Simulation summary

When rhombohedral Sr3InRhO6 [R-3c] is calculated with r2SCAN, the one-dimensional r.m.s. amplitude of vibration of strontium atoms at 298 K is 0.075 angstrom, the one-dimensional r.m.s. amplitude of vibration of indium atoms at 298 K is 0.066 angstrom, the one-dimensional r.m.s. amplitude of vibration of rhodium atoms at 298 K is 0.055 angstrom and the one-dimensional r.m.s. amplitude of vibration of oxygen atoms at 298 K is 0.080 angstrom. When CsLaCdTe3 [Cmcm] is calculated with r2SCAN+rVV10 and r2SCAN, the ν of the strongest IR band is 106 cm^-1, the absolute infrared intensity of the most intense band is 275 km/mol, the ΣI_IR is 776 km/mol and the highest polar LO phonon frequency is 167 cm^-1. We ran r2SCAN on NiScON [P4/mmm] (at 300 K) and found that its lattice thermal conductivity κL in the a direction is 23 W/m·K, its lattice thermal conductivity along the b axis is 23 W/m·K and its κ_lat (c axis) is 22 W/m·K. We ran r2SCAN and r2SCAN+rVV10 on hexagonal PbTe [P63/mmc] and found that its high-frequency relative permittivity is 18.0, its refractive index n is 4.24, its optical anisotropy Δn is 0.541, its below-gap reflectance is 0.383, its electronic polarisability is 14.1 Å³ per formula unit and its highest polar LO phonon frequency is 122 cm^-1. When PbTe (Fm-3m) is measured, the electronic permittivity is 33 (300 K) and the refractive index is 5.5 (infrared). When PbTe (phase not stated) is measured, the zone-centre LO phonon is 114 cm⁻¹ (1.2 K). When free carriers (electrons) in orthorhombic La2ZrO5 [Pnma] is calculated with r2SCAN + SOC, the Seebeck coefficient (1e+18 cm⁻³ doping, 600 K) is -738 uV/K, the Seebeck coefficient (1e+19 cm⁻³ doping, 600 K) is -540 uV/K, the Seebeck coefficient (1e+20 cm⁻³ doping, 600 K) is -342 uV/K and the Seebeck coefficient (1e+21 cm⁻³ doping, 600 K) is -147 uV/K. When BaMg2Bi2 [P-3m1] is calculated with HSE06 + SOC, the intrinsic charge-carrier density (ni, 300 K) is 1.8e+14 cm^-3, the intrinsic charge-carrier density (ni, 600 K) is 1.5e+17 cm^-3 and the intrinsic charge-carrier density (ni, 900 K) is 1.9e+18 cm^-3. When rhombohedral Mo2O3 [R-3c] is calculated with r2SCAN+U, the pressure coefficient dω/dp of the highest optical phonon is 5.7 cm-1/GPa, the Grüneisen constant of the highest-frequency vibration is 1.70, the γ_min for phonon modes with ω ≥ 50 cm-1 is -1.15 and the B is 195 GPa. We ran HSE06 + SOC on orthorhombic Sr2MgBiP [Cmc21] and found that its Seebeck coefficient S (undoped, DOS scattering, 600 K) is 184 uV/K and its Seebeck coefficient S (undoped, DOS scattering, 900 K) is 35 uV/K.